hafnium [P6$_{3}$/mmc], substitutional cadmium dopant (CdHf)
functional: DFT-r2SCAN
Cd magnetic moment: 0 Bohr magnetons
Ω$_{rel}$: -2.3 Å³
d$_{min}$(Cd-Hf): 3.13 Å